tetragonal LaAgO (space group P4/nmm), (100) surface plane, 6.0 Å thick
functional: HSE06
remark: doubtful: it includes the strain energy of another functional's geometry
specific surface energy: 0.76 J/m^2